First-principles data

* In4Ga2Te3Se3 (space group Cm), As substituting for Te (next to 2 Ga and 1 In), 1 in 9: r2SCAN+D4 substitution energy E$_{sub}$ 1.0 eV